* PuLa$_2$Na$_3$S$_6$ [C2/m]: r2SCAN+rVV10 total magnetic moment per atom 0.4 μ_B/atom
* BiFeSe [Pbca]: DFT-r2SCAN total magnetic moment per atom 0.0 μ_B/atom
* CoCs$_2$Br$_2$F$_2$ [C2/m]: r2SCAN+U+rVV10 total magnetic moment per atom 0.4 μ_B/atom
* NpInCsCl$_6$ [P312]: r2SCAN+rVV10 total magnetic moment per atom 0.3 μ_B/atom
* In$_5$Co$_2$Zr$_4$ [P2/m]: DFT-r2SCAN total magnetic moment per atom 0.0 μ_B/atom
* Ti$_3$MgSe$_6$ [P2$_1$/m]: r2SCAN+rVV10 total magnetic moment per atom 0.2 μ_B/atom
* Ce5Si3 [P63/mcm]: DFT-r2SCAN total magnetic moment per atom 1.0 μ_B/atom
* Au$_4$Cs$_7$F [C2/m]: DFT-r2SCAN total magnetic moment per atom 0.1 μ_B/atom
* Mn$_4$O$_7$F [P2$_1$]: r2SCAN+U total magnetic moment per atom 1.1 μ_B/atom
* KCaCrO4 [P21/m]: r2SCAN+U total magnetic moment per atom 0.1 μ_B/atom
* NpGaRb$_2$Br$_6$ [P2$_1$/c]: r2SCAN+U total magnetic moment per atom 0.4 μ_B/atom
* Ga$_7$Fe$_5$Y [Imm2]: DFT-r2SCAN total magnetic moment per atom 0.9 μ_B/atom